* amorphous In-Ga-Zn-O (In:Ga:Zn = 2:3:1), Ga atom (neighbours O at 1.79, 1.80, 1.87 and 1.91 Å; nearest metal Zn at 2.93 Å; 2.42 Å from the defect) at interstitial H (charge +1; as a hydroxyl; nearest metals Ga at 2.4 Å, Ga at 2.5 Å, Ga at 2.8 Å, Ga at 2.8 Å and In at 3.2 Å): LAK on r²SCAN geometries (remark: such values missed their lab check; a learned potential made the glass) quadrupole coupling C_Q of ⁷¹Ga 25.7 MHz, field-gradient asymmetry η 0.36
* amorphous indium-zinc oxide (1:1 In:Zn), In atom (neighbours O at 2.07, 2.11, 2.12, 2.17 and 2.32 Å; nearest metal Zn at 3.05 Å; 4.99 Å from the defect) at an O vacancy (charge +1; the missing O was bonded to 2 In and 1 Zn; nearest metals In at 2.0 Å, Zn at 2.1 Å, In at 2.2 Å, In at 3.1 Å and In at 3.3 Å): HSE06 on r²SCAN geometries (remark: not checked against measurements; a learned potential made the glass; it may ionize in a larger cell; this method's Ga and In couplings were 30 to 70% too small in two measured radicals; the isotropic part lacks core polarization; this form is never the stable one in HSE06) isotropic ¹¹⁵In hyperfine coupling 59.2 MHz, principal ¹¹⁵In hyperfine value (smallest in size) 57.3 MHz, principal ¹¹⁵In hyperfine value (middle in size) 57.7 MHz, principal ¹¹⁵In hyperfine value (largest in size) 62.6 MHz
* SrCl(g) + e⁻ → Sr(g) + Cl⁻(g): r²SCAN-D4//ωB97X-D3(BJ) (remark: not checked against measurements) thermochemical threshold energy at 0 K 1.04 eV
* the reaction RuOF4(g) + 1/2 CH3CH(CH3)OH(g) → Ru(s) + 3/2 CF2O(g) + 3/2 H2(g) + HF(g): r²SCAN+rVV10//rev-vdW-DF2 (remark: this method missed its lab check, putting depositions too far uphill) electronic reaction energy -1.56 eV, reaction free energy with each gas at 1 bar (200 °C) -3.42 eV, reaction free energy with each gas at 1 bar (300 °C) -3.73 eV, reaction free energy with each gas at 1 bar (400 °C) -4.05 eV
* a single Cu adatom on bare InAs(110): rev-vdW-DF2 (remark: the same calculation in r2SCAN+rVV10 missed its lab check on metal adatoms; the adatom is metastable, as it's lower once it enters or rearranges the surface) adsorption energy from the free atom (negative if bound) -2.162 eV
* isolated Xe⁰–La⁰ atom pair, lowest unrestricted SCF solution located: scalar-relativistic r²SCAN expectation value of S² (3.75 Å apart) 3.75
* reaction Al(CH3CH(CH2)CH3)3Cl* + Ti(N(CH3)2)2Cl* → Ti(CH3CH(CH2)CH3)(N(CH3)2)2Cl* + Al(CH3CH(CH2)CH3)2Cl* on Al-terminated Al3Ti(110): r²SCAN+rVV10//rev-vdW-DF2 (remark: the same calculation in rev-vdW-DF2 missed its lab check; only an estimate, as no saddle converged) activation barrier from the separately adsorbed reactants 1.52 eV
* R-type MoSe2 homobilayer with AbA BcB stacking, biaxially strained by -4%, stacking written from the bottom layer up, anion sites capitalized: optB86b-vdW (remark: not checked against measurements) valence band maximum relative to the vacuum above -5.319 eV, conduction band minimum relative to the vacuum above -4.200 eV
* bare NiAl(110), surface Ni atom (bonded to 6 Al and 4 Ni, and to O of the adsorbate; 0.2 Å below the adsorbate-free surface's top heavy atom) beside reacted O3 (split into 3 × O (on Al and Ni)), coverage 1.08 per nm²: r²SCAN ΔSCF on r²SCAN+rVV10 geometries (remark: its lab check passed, but had no case like this; other products may be lower) core-level Ni 2p3/2 binding energy (from the Fermi level, calibrated to one measured line) 852.54 eV, core-level Ni 2p3/2 binding-energy shift (relative to the substrate's own line) -0.33 eV, initial-state part of the Ni 2p3/2 shift (relative to the substrate's own line) -0.15 eV, final-state (screening) part of the Ni 2p3/2 shift (relative to the substrate's own line) -0.18 eV
* near-interfacial V_O defect containing 2 added H atoms, a-HfO2 on a-InGaZn4O7, in the amorphous InGaZn4O7, 1.8 Å away from interface 1: HSE06 (remark: one site in one model) net spin moment (charge state +1) 1 μB, largest Hirshfeld spin of one atom, on In (charge state +1) 0.35 μB
* a shorted capacitor of tetragonal (P4mm) PbTiO3 (001) between Pt(001) electrodes, 21 cation planes thick, ending in TiO2, fcc Pt strained to fit the film, abrupt single-domain model, at the interface that the polarization points toward: r²SCAN+rVV10 (remark: not checked against measurements) distance from the film's outermost cations to the electrode's first plane 2.05 Å, buckling of the electrode's first plane 0.00 Å, Bader charge of the nearer half of the electrode -2.04 e/nm², mean Bader charge of the film's outermost O -1.19 e, greatest height of the film's O beyond its outermost cations -0.41 Å
* Mo at the Σ11 (113)[1-10] symmetric tilt grain boundary in fcc Ir, one solute atom per 0.86 nm²: PBEsol (remark: only its sign in r2SCAN was checked against measurements) Rice-Wang change in the work of separation per solute atom (negative if embrittling) (solute at its most stable site on either fracture surface) 0.04 eV
* reaction Al(C2H5)2(acac)* → Al(C2H5)2* + acac* on Al-terminated θ-CuAl2(001), acac: acetylacetonate: harmonic transition-state theory on r²SCAN+rVV10//rev-vdW-DF2 (remark: the same calculation in rev-vdW-DF2 missed its lab check on barriers; the surface itself rearranges; DFT didn't follow the whole path) log10 of the forward rate constant in s⁻¹ (200 °C) 1.9, log10 of the forward rate constant in s⁻¹ (300 °C) 4.0, log10 of the forward rate constant in s⁻¹ (400 °C) 5.4, log10 of the backward rate constant in s⁻¹ (300 °C, per site at unit coverages) 6.0, log10 of the reaction probability per collision from the gas (300 °C) 0.0
* crystalline Si3Ge (P-4m2) with 3.8×10²⁰ cm⁻³ of Sb impurities at 3.12% Ge-site occupancy, ordered alloy, neutral dopants in a periodic supercell, undoped r2SCAN lattice parameters, without SOC: HSE06 on r²SCAN geometries (remark: this method missed its lab check) optical effective mass (undoped host with as many electrons in rigid bands) 0.422 m_e, unscreened plasma energy (undoped host with as many electrons in rigid bands) 1.11 eV
* aqueous exchange reaction with reactants H3PO4 + Ti(OH)3(NHTi(OH)3) and products Ti(OH)3(OP(O)(OH)2) + Ti(OH)3(NH2), undissociated species, c = 1 mol/L, pure H2O as implicit solvent only: ωB97M-V/SMD//B3LYP-D4 (remark: checked against only a few measurements) Gibbs energy of reaction at 25 °C -87.3 kJ/mol, electronic energy of reaction -85.7 kJ/mol
* film of Hf0.5Zr0.5O2 on SiO2-covered Si(001), O atom (bonded to 2 Si at 1.60 to 1.64 Å with an angle of 140°; 3.5 Å from the defect's centre; 0.8 Å into the amorphous SiO2 from the Si/SiO2 interface at the channel's lower face) at a Si dangling bond (backed by three Si) (charge 0; spin moment 1 μB; 0.7 Å into the Si from the Si/SiO2 interface at the channel's lower face) in a stack: r²SCAN ΔSCF on HSE06 geometries (remark: atoms' shifts narrowly missed their lab check; one small model of the interface; the mean of any spin-split line) core-level O 1s binding-energy shift (relative to the same atom without the defect) -0.04 eV
* complex formation in water (H2P2O7²⁻ + [Ru(H2O)6]³⁺ ⇌ [Ru(H2P2O7)(H2O)5]⁺ + H2O), ligand, in any protonation state: pyrophosphate: PBE0-D3(BJ)/SMD//B3LYP-D4 with 12 explicit outer waters (remark: the same calculation in ωB97M-V/SMD missed its lab check; the method's mean absolute error on like measurements is 2.2 log units) log10 of the binding constant at 25 °C 5.5
* restructured a-InGaZnO4 with OH groups after adsorption of 1.7 HF molecules per nm², 1.16 nm² supercell: r²SCAN+rVV10 (remark: a rebuilt layer, which a real surface needn't reach; one patch of a glass that a learned potential made) mean Bader charge (added F bonded to 1 Ga) -0.77 e, mean F-Ga bond length (added F bonded to 1 Ga) 1.809 Å
* amorphous In-Ga-Zn-O (In:Ga:Zn = 1:3:6), O atom (bonded to 2 In and 1 Zn at 1.96 to 2.24 Å), undefected host, quenched structure no. 1: LAK on r²SCAN geometries (remark: such values missed their lab check; a learned potential made the glass) quadrupole coupling C_Q of ¹⁷O -4.11 MHz
* gaseous Si(tBu)Cl3, name: (tert-butyl)trichlorosilane: binary-encounter-Bethe (BEB) theory on Hartree-Fock orbitals with an ωB97M-V threshold (remark: not checked against measurements) peak total electron-impact ionization cross section 21.6 Å², electron energy at the peak of the ionization cross section 74 eV
* Cu2O(100) with 5.6 bridging OH per nm² (a model of copper's native oxide), reaction AlMe2(OiPr) → AlMe(OiPr)* + Me* (AlMe2(OiPr) = isopropoxodimethylaluminium), 1.43 nm² cell: r²SCAN+rVV10 Bader charge of the reacting Cu atom at the transition state 0.43 e, Bader charge of the reacting O atom at the transition state -1.45 e, Bader charge of the reacting Al atom at the transition state 2.49 e, Bader charge of the reacting C atom at the transition state -0.35 e
* β-gallium oxide (C2/m, monoclinic), Ce dopant on a Ga site, Wyckoff position 4i, 6-fold coordinated by O, average bond length 2.00 Å: HSE06 (remark: a further charge may be stable; not checked against measurements) highest stable charge 1 e, lowest stable charge 0.00 e
* otherwise clean silicon(001)-2×1, strained by −1.5% in-plane, reaction PH2* → PH* + H* (decomposition of an adsorbed fragment; the group's H moves to a surface Si atom that is two bonds from its site, and its P atom bonds to a surface Si atom that is two bonds from its site) at the two atoms of one dimer (Si-PH2 and Si-H), 2.29 nm² supercell: r²SCAN+rVV10 (remark: not checked against measurements; a bare dimer is flat rather than buckled in some state) reaction energy -0.40 eV, reaction energy (to the product, at the best site found) -0.69 eV
* gas-phase dissociation IrMe(CO)⁺ → IrMe⁺ + CO: ωB97M-V//ωB97X-D3(BJ) (remark: not checked against measurements; unsure, as CCSD(T) disagrees; includes a large, rough spin-orbit shift) dissociation energy at 0 K 2.39 eV